Computed values

- scheelite-type potassium pertechnetate, K self-interstitial (K$_\text{i}$): DD-RSH-CAM (remark: further charges may be stable) transition level ε(+1/0) measured from the VBM 5.51 eV, transition level ε(+1/0) measured down from the CBM 1.60 eV
- Ag$_{0.375}$Cu$_{0.625}$InSe$_{2}$ in #122, random solid solution: r2SCAN+rVV10 mixing energy 4.9 meV per atom, Ω (regular solution model) 0.083 eV per shared site, density 5.77 g/cc, volume expansion relative to Vegard's rule -0.2 %
- Ga$_{3}$AlSb$_{4}$ in #215, H interstitial defect (H$_\text{i}$), in the growth that favours it most: r2SCAN+rVV10 with HSE06 band edges ΔH$_{f}$ (E$_{F}$ = E$_{VBM}$ + E$_{g}$/2) 1.90 eV
- Lu$_{0.9}$Bi$_{0.1}$VO$_{4}$ in #88, random solid solution: hybrid DFT (HSE06) computed band gap 3.76 eV